Calculated properties

Crystal; Space group; Case; Functional; WF [eV]
(001)-oriented La3Ni2In3 surface; C2/m, no. 12; top layer In, then La; r²SCAN; 3.32